First-principles data

transition-state theory on rev-vdW-DF2//r2SCAN+rVV10 run on bare TiN(100) slab, reaction [C5H4N]* + Hf(NMe2)4 → NMe2* + [C5H4N]Hf(NMe2)3* (Hf(NMe2)4 = tetrakis(dimethylamido)hafnium) at a full inhibitor layer of pyridine (bound by pyridine → C5H4N* + ½ H2; 4.5 per nm²), surface cell area 1.78 nm², p = 10 Pa (remark: not checked against measurements; from a constrained structure, not a true saddle; the final products' energy is unknown; with estimated vibrations) finished: log10 of the net rate per site in s⁻¹, ignoring competing reactions (150 °C) = -72.0, log10 of the net rate per site in s⁻¹, ignoring competing reactions (250 °C) = -59.6, log10 of the net rate per site in s⁻¹, ignoring competing reactions (350 °C) = -51.2
transition-state theory on HSE06-D3(BJ)//r2SCAN+rVV10 run on amorphous Si₃N₄ with 4.3×10¹⁴ cm⁻² NH₂ and 4.3×10¹⁴ cm⁻² NH, reaction [CH3O3S]* + Ru(EtCp)2 → EtCp* + [CH3O3S]Ru(EtCp) (Ru(EtCp)2 = bis(ethylcyclopentadienyl)ruthenium) at a full inhibitor layer of methanesulfonic acid (bound by MeSO3H + NH2* → CH3SO3* + NH3; 3.4 per nm²), less one molecule per cell,, surface cell area 1.16 nm², p = 10 Pa (remark: not checked against measurements; from a constrained structure, not a true saddle; its edge-sharing tetrahedra may be unusually reactive; one patch of a glass that a learned potential made; the final products' energy is unknown; the slab has a lower form; with estimated vibrations) finished: log10 of the net rate per site in s⁻¹, ignoring competing reactions (150 °C) = -56.4, log10 of the net rate per site in s⁻¹, ignoring competing reactions (250 °C) = -45.9, log10 of the net rate per site in s⁻¹, ignoring competing reactions (350 °C) = -38.7
transition-state theory on optB88-vdW//r2SCAN+rVV10 run on fluorine-functionalized amorphous SiO₂ at a coverage of 4.1 F/nm², reaction F* + HfCp(NMe2)3 → NMe2* + Hf(C5H5)F(NMe2)2 (HfCp(NMe2)3 = (cyclopentadienyl)tris(dimethylamido)hafnium), surface cell area 1.45 nm², p = 10 Pa (remark: r2SCAN+rVV10 missed its lab check on sticking probabilities; a higher saddle may lie on the way; a lower path may exist; one patch of a glass that a learned potential made; the slab has a lower form) finished: log10 of the net rate per site in s⁻¹, ignoring competing reactions (150 °C) = 4.1, log10 of the net rate per site in s⁻¹, ignoring competing reactions (250 °C) = 4.0, log10 of the net rate per site in s⁻¹, ignoring competing reactions (350 °C) = 3.1, log10 of the net rate per site in s⁻¹, ignoring competing reactions (450 °C) = 2.1
transition-state theory on r2SCAN+rVV10 run on bare Ru(0001) surface, reaction [C4H9S]* + Hf(NMe2)4 → NMe2* + [C4H9S]Hf(NMe2)3 (Hf(NMe2)4 = tetrakis(dimethylamido)hafnium) at a full inhibitor layer of butanethiol (bound by BuSH → C4H9S* + ½ H2; 5.7 per nm²), less one molecule per cell,, surface cell area 1.57 nm², p = 10 Pa (remark: not checked against measurements; from a constrained structure, not a true saddle; the final products' energy is unknown; with estimated vibrations) finished: log10 of the net rate per site in s⁻¹, ignoring competing reactions (150 °C) = -49.8, log10 of the net rate per site in s⁻¹, ignoring competing reactions (250 °C) = -41.5, log10 of the net rate per site in s⁻¹, ignoring competing reactions (350 °C) = -35.9
transition-state theory on r2SCAN+rVV10 run on bare Cu(111) surface, reaction MeSH → SMe* + H* (by S-H scission; MeSH = methanethiol), surface cell area 0.88 nm², p = 10 Pa (remark: this method missed its lab check on sticking probabilities; assumes that the H is carried off) finished: log10 of the net rate per site in s⁻¹, ignoring competing reactions (150 °C) = 4.6, log10 of the net rate per site in s⁻¹, ignoring competing reactions (250 °C) = 4.5, log10 of the net rate per site in s⁻¹, ignoring competing reactions (350 °C) = 4.4, log10 of the net rate per site in s⁻¹, ignoring competing reactions (450 °C) = 4.3
transition-state theory on rev-vdW-DF2//r2SCAN+rVV10 run on amorphous Al2O3 with 7.2 F per nm², reaction MoF6 → MoF5* + F*, 1.11 nm² cell, gas at 10 Pa (remark: this method missed its lab check on sticking probabilities; a lower, reacted state exists; includes a rearrangement of the surface; one patch of a glass that a learned potential made; the product can fall back, so it assumes a further step that takes 1 s; the slab has a lower form) finished: log10 of the net rate per site in s⁻¹, ignoring competing reactions (150 °C) = 2.3, log10 of the net rate per site in s⁻¹, ignoring competing reactions (250 °C) = 2.1, log10 of the net rate per site in s⁻¹, ignoring competing reactions (350 °C) = 0.6, log10 of the net rate per site in s⁻¹, ignoring competing reactions (450 °C) = -1.2
transition-state theory on optB88-vdW//r2SCAN+rVV10 run on bare W(110), reaction Mo(NtBu)2(NMe2)2 → Mo(NtBu)2(NMe2)* + NMe2* (Mo(NtBu)2(NMe2)2 = bis(tert-butylimido)bis(dimethylamido)molybdenum) at a full inhibitor layer of pyridine (bound by pyridine → C5H4N* + ½ H2; 4.7 per nm²), 1.48 nm² cell, gas at 10 Pa (remark: not checked against measurements; a structure isn't fully relaxed; from a constrained structure, not a true saddle; the final products' energy is unknown; with estimated vibrations) finished: log10 of the net rate per site in s⁻¹, ignoring competing reactions (150 °C) = -85.3, log10 of the net rate per site in s⁻¹, ignoring competing reactions (250 °C) = -70.3, log10 of the net rate per site in s⁻¹, ignoring competing reactions (350 °C) = -60.0
transition-state theory on rev-vdW-DF2//r2SCAN+rVV10 run on amorphous HfO₂ surface bearing 6.7 OH groups per nm², reaction SiMe(NMe2)3 → SiMe(NMe2)2* + NMe2* (SiMe(NMe2)3 = tris(dimethylamino)(methyl)silane), surface cell area 1.19 nm², p = 10 Pa (remark: this method missed its lab check on sticking probabilities; one patch of a glass that a learned potential made; other bonds change too; the product can fall back, so it assumes a further step that takes 1 s; with estimated vibrations) finished: log10 of the net rate per site in s⁻¹, ignoring competing reactions (150 °C) = -12.2, log10 of the net rate per site in s⁻¹, ignoring competing reactions (250 °C) = -12.0, log10 of the net rate per site in s⁻¹, ignoring competing reactions (350 °C) = -12.9, log10 of the net rate per site in s⁻¹, ignoring competing reactions (450 °C) = -13.5